| compound | symmetry | theory | result | experiment |
|---|---|---|---|---|
| orthorhombic SrCaHf2O6 | Pmc2_1 | r2SCAN shifted to the HSE06 gap | index of refraction along a at a wavelength of 589 nm 1.98; refractive index at 589 nm for light polarized along b 1.99; nc(589 nm) 1.98 | - |
| orthorhombic CaTbCuSe3 | Cmcm | r2SCAN shifted to the HSE06 gap | index of refraction along a at a wavelength of 589 nm 2.91; refractive index at 589 nm for light polarized along b 2.83; nc(589 nm) 2.87 | - |
| monoclinic Na5ReO6 | C2/m | r2SCAN shifted to the HSE06 gap | refractive index at 589 nm for light polarized along b 2.08; refractive index at 589 nm in a direction 52° from the a axis 2.08; refractive index at 32° from [001] at a wavelength of 589 nm 2.11 | - |
| monoclinic Y2GeO5 | C2/c | r2SCAN shifted to the HSE06 gap | refractive index at 589 nm for light polarized along b 1.82; refractive index at 589 nm normal to the ab plane 1.84; index of refraction along a at a wavelength of 589 nm 1.85 | Y2GeO5 (phase not stated): refractive index = 1.848 |
| orthorhombic NaMg2IO6 | Pnnm | r2SCAN shifted to the HSE06 gap | index of refraction along a at a wavelength of 589 nm 1.78; refractive index at 589 nm for light polarized along b 1.73; nc(589 nm) 1.76 | - |
| orthorhombic Sr2GeS4 | Pnma | r2SCAN+rVV10 shifted to the HSE06 gap | index of refraction along a at a wavelength of 589 nm 2.10; refractive index at 589 nm for light polarized along b 2.10; nc(589 nm) 2.13 | - |
| C10H18N2O3 | P21 | r2SCAN+rVV10 shifted to the HSE06 gap | refractive index at 589 nm in a direction 5° from the a axis 1.58; refractive index n for 589 nm light polarised almost normal to the a–b plane 1.59; refractive index at 589 nm for light polarized along b 1.60 | - |
| Li2PbBeO4 | I-4 | r2SCAN shifted to the HSE06 gap | refractive index perpendicular to the c axis at 589 nm 2.09; nc(589 nm) 2.13 | - |
| rhombohedral UHBrCl | R3m | r2SCAN+rVV10 shifted to the HSE06 gap | refractive index perpendicular to the c axis at 589 nm 2.42; nc(589 nm) 2.08 | - |
| monoclinic Cs3U2O6(PO4) | C2/c | r2SCAN shifted to the HSE06 gap | refractive index at 38° from [001] at a wavelength of 589 nm 1.69; refractive index at 589 nm for light polarized along b 1.81; refractive index at 589 nm in a direction 13° from the a axis 1.83 | - |
| orthorhombic Cu(SO2)2(PF6)2 | Fdd2 | r2SCAN shifted to the HSE06 gap | index of refraction along a at a wavelength of 589 nm 1.49; refractive index at 589 nm for light polarized along b 1.51; nc(589 nm) 1.45 | - |
| KNa2TiF6 | P1 | r2SCAN+U shifted to the HSE06 gap | refractive index at 589 nm in a direction 57° from the a axis 1.40; n(589 nm) at 31° from the b axis 1.41; refractive index at 589 nm in a direction 34° from the a axis 1.42 | - |
| monoclinic SrSn3S4 | Pm | r2SCAN+rVV10 shifted to the HSE06 gap | index of refraction along a at a wavelength of 589 nm 3.55; refractive index at 589 nm normal to the ab plane 3.67; refractive index at 589 nm for light polarized along b 4.41 | - |
| SbSeI | Pnma | r2SCAN+rVV10 shifted to the HSE06 gap | index of refraction along a at a wavelength of 589 nm 3.43; refractive index at 589 nm for light polarized along b 4.39; nc(589 nm) 4.25 | - |
| rhombohedral Sr3Ni2O6 | R-3c | r2SCAN+U shifted to the HSE06 gap | refractive index perpendicular to the c axis at 589 nm 2.27; nc(589 nm) 2.40 | - |
| orthorhombic Ba2Pb2YCu3O8 | P222_1 | r2SCAN shifted to the HSE06 gap | index of refraction along a at a wavelength of 589 nm 2.73; refractive index at 589 nm for light polarized along b 2.47; nc(589 nm) 2.74 | - |